When the Ru<sub>Al</sub> defect in w-AlN (charge 0, spin 1/2, about C1 symmetry, nucleus: Al with 4 N at 1.88 to 1.91 Å, 3.21 Å from the atom with the most spin) is calculated with PBEsol on HSE06 geometries (remark: the isotropic part lacks core polarization), the isotropic hyperfine parameter a for ²⁷Al is 12.3 MHz and the ²⁷Al dipolar hyperfine coupling b (A<sub>∥</sub> = a<sub>iso</sub> + 2b) is 0.81 MHz.